Crystal; Space group; Case; Functional; Remark; Result
CdMnTe2; Pmm2, #25; -; PBEsol; not the ground state; largest atomic spin magnetic moment 4.418 μB
BaCu3O4; Cmmm, #65; ε_[001] = +3%, uniaxial; HSE06; doubtful; largest atomic spin magnetic moment 0.645 μB
NiPtBr6; R-3, #148; -; r2SCAN; not the ground state; largest atomic spin magnetic moment 1.473 μB
PbRuTeO6; P312; at 5 GPa; r2SCAN; -; largest atomic spin magnetic moment 1.247 μB
VWSe2Te2; P-6m2, #187; -; TASK; -; largest atomic spin magnetic moment 1.399 μB
FeGa2Se4; P-42m, #111; -; r2SCAN; not the ground state; largest atomic spin magnetic moment 3.414 μB
orthorhombic GdScO3; -; ε_[100] = +3%, uniaxial; LDA+U; -; largest atomic spin magnetic moment 6.863 μB
1T-VS2; P-3m1; +2.4% uniaxial strain along [11-20]; HSE06+D3(BJ); -; "largest atomic spin magnetic moment 1.143 μB; strain energy 4.721 meV atom⁻¹; uniaxial stress (tension positive) 3.647 GPa"